When nickel at the Σ5 (210)[001] symmetric tilt grain boundary in fcc copper (Cu-site substitution at the site of greatest compression, GB area per solute 0.86 nm²) is calculated with r2SCAN meta-GGA (remark: this method missed its lab check), the segregation energy ΔE_seg from a bulk Cu substitutional site (negative if bound) is 0.00 eV.
When Mg solute atom at a CSL interface of Cu(111) and Ru(0001) (1 solute per 0.72 nm², 13:12 surface unit cell match, twist angle 16.1°, Ru strain -2.7% and -2.7%) is calculated with DFT (PBEsol) (remark: not checked against measurements; an idealized interface, with no sites tried inside the Ru), the segregation energy at the preferred site with respect to the substitutional position in bulk Cu (negative = exothermic) is -0.18 eV.